Calculated properties

HfRu₃B [Pm3̄m]
functional: r²SCAN
formation energy: -0.52 eV/atom